We ran r2SCAN meta-GGA on the monoclinic Ba8Bi2O11 (100) surface (P21/c) and found that its adsorption energy of whole H2 in r2SCAN is -0.09 eV. We ran r2SCAN+rVV10 on orthorhombic LiTlBa2Te3 (Cmce) and found that its net magnetic moment is 0.00 μB/atom.